Calculated properties

r2SCAN+rVV10 predicts that the reaction Hf(NMe2)4 → C8H23HfN4* + H* (by C-H scission; Hf(NMe2)4 = tetrakis(dimethylamido)hafnium) at a full inhibitor layer of bis(dimethylamino)dimethylsilane (bound by SiMe2(NMe2)2 → SiC4H12N* + C2H6N*; 1.3 per nm²), less one molecule per cell, on clean tungsten (110) surface (1.48 nm² surface unit cell) has a reacting C-H distance at the transition state of 1.48 Å, a reacting H-W distance at the transition state of 1.82 Å and a reacting C-W distance at the transition state of 2.37 Å. r2SCAN+rVV10 gives the reaction Ru(chd)(CO)3 → C9H7O3Ru* + H* (by C-H scission; Ru(chd)(CO)3 = tricarbonyl(1,3-cyclohexadiene)ruthenium) at a full inhibitor layer of pyridine (bound by pyridine → pyridine*; 2.5 per nm²) on clean ruthenium (0001) surface (1.57 nm² surface unit cell) (remark: the inhibitors move aside, over an unknown barrier) a reacting C-H distance at the transition state of 1.95 Å, a reacting H-Ru distance at the transition state of 1.81 Å and a reacting C-Ru distance at the transition state of 3.75 Å.